DFT results

wolframite-type TaGaO$_{4}$, +1% [100] uniaxial strain by DFT (r2SCAN) => low-frequency dielectric constant 21
Pb$_{4}$CGe$_{3}$ (space group Amm2) by DFT-LDA => ΔH$_{f}$ 0.5 eV atom⁻¹
MoNbSe$_{3}$Te (space group P3m1) by rVV10 (remark: without LO-TO splitting) => highest-frequency Γ mode without LO–TO splitting 288 cm^-1
AuNi$_{4}$Sc (space group F-43m) by TASK => N(E) within ~0.2 eV of E$_{F}$ 0.928 states/eV per atom
RhMo$_{2}$Nb$_{2}$Ta (space group I4mm) by DFT (PBEsol) => ΔH$_{f}$ -0.2 eV atom⁻¹
NbCu$_{3}$Se$_{3}$Te (space group R3m) by PET-OMAD-S (machine-learned potential) => frequency of the lowest Γ-point optical mode (negative values denote imaginary frequencies) 68.53 cm^-1
cubic antiperovskite Mg$_{3}$NSb by PET-OMat-S (machine-learned potential) => volume 17 Å³/atom
Al$_{5}$Ga$_{2}$As$_{2}$Sb$_{5}$ (space group R3m), -1.2% [0001] uniaxial strain by hybrid DFT (HSE06) => lattice parameter a 4.270 Å, lattice parameter c 72.25 Å, crystal density 4.511 g/cc, ⟨d$_{NN}$⟩ 2.570 Å, shortest Ga nearest-neighbour distance 2.460 Å, maximum distance from Ga to its first-shell neighbors 2.633 Å
Mg$_{2}$SiGeP$_{4}$ (space group I-4) by DFT (PBEsol) => elastic constant C$_{13}$ 61.09 GPa, elastic constant C$_{33}$ 77.94 GPa, elastic constant C$_{44}$ 46.88 GPa, Hill-averaged Poisson ratio 0.311, v$_{L}$ (polycrystal) 6.518 km/s, polycrystalline shear wave velocity 3.411 km/s
Ga$_{2}$Zn$_{3}$Se$_{6}$ (space group R3) by hybrid DFT (HSE06) => calculated electronic band gap 2.3 eV
NiAlP (space group P6$_{3}$/mmc) by BLYP => N(E) within ~0.2 eV of E$_{F}$ 0.461 states/eV per atom
Sc$_{4}$SeS$_{3}$Cl$_{4}$ (space group Fmm2) by r2SCAN+D3(BJ) => volume 23 Å³/atom
ordered Al$_{0.25}$In$_{0.75}$Se (space group Pm-3m), keeping the AlIn$_{3}$Te$_{4}$ lattice by DFT (PBEsol) => N(E) within ~0.2 eV of E$_{F}$ 0.550 states/eV per atom
Al$_{2}$CuCo (space group Imm2) by hybrid DFT (HSE06) => calculated electronic band gap 0.0 eV
AlGa$_{2}$Sc$_{2}$N$_{5}$ (space group R3m) by DFT (r2SCAN) (remark: without LO-TO splitting) => highest-frequency Γ mode without LO–TO splitting 731 cm^-1
Sc$_{2}$YLaGe$_{2}$O$_{10}$ (space group C2) by hybrid DFT (HSE06) => calculated electronic band gap 5.5 eV